Calculations on Sc$_3$AlSi$_2$ [Immm, orthorhombic] ([100]–[010] shear strain: +1.12%) with r2SCAN yield an average nearest-neighbor distance ⟨d$_{NN}$⟩ of 2.738 Å, a minimum distance from Sc to its nearest neighbors of 2.759 Å and a distance from Sc to its farthest first-shell neighbor of 3.216 Å.
With r2SCAN, we obtain for TiCuZnCd [Pmmm, orthorhombic] (with the lattice vectors of TiCuZnAl) an average nearest-neighbor distance ⟨d$_{NN}$⟩ of 2.705 Å and an average distance from the Cd site to its 12 nearest neighbors of 2.720 Å.
With r2SCAN, we obtain for ZrSi$_7$ [Fm$\bar{3}$m, cubic] (with the lattice vectors of ZrAl$_7$) an average nearest-neighbor distance ⟨d$_{NN}$⟩ of 2.877 Å and an average distance from the Si site to its 12 nearest neighbors of 2.877 Å.
Calculations on Mg$_2$Cd$_4$S$_3$Se$_3$ [P3m1, trigonal] (+2% (0001) biaxial strain, out-of-plane dimension fixed) with r2SCAN yield an average nearest-neighbor distance ⟨d$_{NN}$⟩ of 2.576 Å, a minimum distance from S to its nearest neighbors of 2.477 Å and a distance from S to its farthest first-shell neighbor of 2.597 Å.
Calculations on SrSb [P6$_3$/mmc, hexagonal] (with the lattice vectors of CaSb) with PBEsol yield an average nearest-neighbor distance ⟨d$_{NN}$⟩ of 3.153 Å and an average distance from the Sr site to its 6 nearest neighbors of 3.195 Å.
Calculations on magnesium selenate [I$\bar{4}$, tetragonal] (+1.5% (001) biaxial strain, out-of-plane dimension fixed) with r2SCAN yield an average nearest-neighbor distance ⟨d$_{NN}$⟩ of 1.688 Å, a minimum distance from O to its nearest neighbors of 1.636 Å and a distance from O to its farthest first-shell neighbor of 1.636 Å.
With r2SCAN, we obtain for LiLu$_2$NbO$_6$ [R3, rhombohedral] (with the lattice vectors of LiSc$_2$NbO$_6$) an average nearest-neighbor distance ⟨d$_{NN}$⟩ of 1.981 Å and an average distance from the Lu site to its 6 nearest neighbors of 2.197 Å.
With r2SCAN, we obtain for NbRuAs [F-43m] (on the lattice of NbRuSb) an average nearest-neighbor distance ⟨d$_{NN}$⟩ of 2.668 Å and an average distance from the As site to its 4 nearest neighbors of 2.668 Å.
Calculations on TaNbPt [Fmmm, orthorhombic] (with the lattice vectors of TaNbCo) with r2SCAN yield an average nearest-neighbor distance ⟨d$_{NN}$⟩ of 2.550 Å and an average distance from the Pt site to its 10 nearest neighbors of 2.600 Å.
Calculations on ScNb3Zr2 [P-62m] (on the lattice of ScHf3Zr2) with r2SCAN yield an average nearest-neighbor distance ⟨d$_{NN}$⟩ of 3.134 Å and an average distance from the Nb site to its 12 nearest neighbors of 3.192 Å.
Calculations on W$_3$Cr$_5$ [P4/mmm, tetragonal] (with the lattice vectors of V$_3$Cr$_5$) with r2SCAN yield an average nearest-neighbor distance ⟨d$_{NN}$⟩ of 2.470 Å and an average distance from the W site to its 8 nearest neighbors of 2.518 Å.
With r2SCAN, we obtain for AgCuHgSnSe$_4$ [I$\bar{4}$, tetragonal] (with the lattice vectors of AgCuHgGeSe$_4$) an average nearest-neighbor distance ⟨d$_{NN}$⟩ of 2.442 Å and an average distance from the Sn site to its 4 nearest neighbors of 2.544 Å.
With r2SCAN, we obtain for Ru$_2$Al$_2$Ge [P$\bar{3}$m1, trigonal] (with the lattice vectors of Co$_2$Al$_2$Ge) an average nearest-neighbor distance ⟨d$_{NN}$⟩ of 2.376 Å and an average distance from the Ru site to its 11 nearest neighbors of 2.523 Å.
Calculations on Mg5SSe4 [Immm] (+3.6% uniaxial strain along [010], other dimensions held) with r2SCAN yield an average nearest-neighbor distance ⟨d$_{NN}$⟩ of 2.683 Å, a minimum distance from Se to its nearest neighbors of 2.693 Å and a distance from Se to its farthest first-shell neighbor of 2.806 Å.
Calculations on RbYTe2 [R-3m] (on the lattice of RbScTe2) with r2SCAN yield an average nearest-neighbor distance ⟨d$_{NN}$⟩ of 3.170 Å and an average distance from the Y site to its 6 nearest neighbors of 3.052 Å.
With r2SCAN, we obtain for Ni$_2$SnO$_4$ [Fd$\bar{3}$m, cubic] (with the lattice vectors of Ni$_2$GeO$_4$) an average nearest-neighbor distance ⟨d$_{NN}$⟩ of 1.937 Å and an average distance from the Sn site to its 4 nearest neighbors of 1.920 Å.
Calculations on BaSrCa$_2$Sb$_2$O [I4mm, tetragonal] (-3.6% (001) biaxial strain, out-of-plane dimension fixed) with HSE06 yield an average nearest-neighbor distance ⟨d$_{NN}$⟩ of 2.767 Å, a minimum distance from Ca to its nearest neighbors of 2.337 Å and a distance from Ca to its farthest first-shell neighbor of 2.337 Å.
Calculations on silver tungsten sulfide [I$\bar{4}$2m, tetragonal] (with the lattice vectors of Ag$_2$WSe$_4$) with r²SCAN+rVV10 yield an average nearest-neighbor distance ⟨d$_{NN}$⟩ of 2.326 Å and an average distance from the S site to its 3 nearest neighbors of 2.443 Å.
With r2SCAN, we obtain for HgSnN$_2$ [I$\bar{4}$2d, tetragonal] (with the lattice vectors of CdSnN$_2$) an average nearest-neighbor distance ⟨d$_{NN}$⟩ of 2.110 Å and an average distance from the Hg site to its 4 nearest neighbors of 2.294 Å.
With r2SCAN, we obtain for Li$_6$InSn [P$\bar{6}$m2, hexagonal] (with the lattice vectors of Mg$_6$InSn) an average nearest-neighbor distance ⟨d$_{NN}$⟩ of 3.007 Å and an average distance from the Li site to its 12 nearest neighbors of 3.165 Å.
Calculations on cubic perovskite cesium cadmium chloride (+4.5% (001) biaxial strain, out-of-plane dimension fixed) with r2SCAN yield an average nearest-neighbor distance ⟨d$_{NN}$⟩ of 2.912 Å, a minimum distance from Cl to its nearest neighbors of 2.630 Å and a distance from Cl to its farthest first-shell neighbor of 2.748 Å.
With r2SCAN, we obtain for GaAlNAs [Cc, monoclinic] (with the lattice vectors of GaAlNP) an average nearest-neighbor distance ⟨d$_{NN}$⟩ of 2.033 Å and an average distance from the As site to its 4 nearest neighbors of 2.376 Å.
Calculations on MgTiAu2Si2 [P-6m2] (on the lattice of MgScAu2Si2) with r2SCAN yield an average nearest-neighbor distance ⟨d$_{NN}$⟩ of 2.601 Å and an average distance from the Ti site to its 14 nearest neighbors of 2.991 Å.
With r2SCAN, we obtain for MgCdZnSe$_3$ [R3m, rhombohedral] (with the lattice vectors of MgCdZnS$_3$) an average nearest-neighbor distance ⟨d$_{NN}$⟩ of 2.418 Å and an average distance from the Se site to its 4 nearest neighbors of 2.448 Å.